Simulation summary

| compound | case | method | remark | normalised mid-film polar displacement δ/δ_bulk along the bulk displacement direction [%] | in-plane cation–anion polar displacement magnitude δ∥ at the film center [Å] | polar displacement Δz (cation minus anion) in the central layers of the slab, toward the positive surface [Å] |
|---|---|---|---|---|---|---|
| unsupported 5-cation-layer (111) slab cleaved from ferroelectric o-HfO₂ (Pca21) | polar axis [001], coverage of 2 H₂O per 45 Å² on each face, with 1 H⁺ per 45 Å² shifted from the positive face to the negative face | r²SCAN+rVV10 | not checked against measurements | 103 | 0.236 | 0.180 |
| a free-standing (111) film of 10 cation layers cut from polar orthorhombic (Pca21) ZrO2 | polar axis c, with 1 × (OH⁻ added on the positive face and H⁺ added on the negative face) per 46 Å² cell | r²SCAN+rVV10 | not checked against measurements | 103 | 0.237 | 0.181 |
| unsupported 8-cation-layer (111) slab cleaved from ferroelectric o-Hf₀.₅Zr₀.₅O₂ (Pca21) | polar axis c, Hf and Zr in alternate planes, in-plane lattice relaxed, with areas as cut, bare | r²SCAN+rVV10 | not checked against measurements | 77 | 0.227 | 0.060 |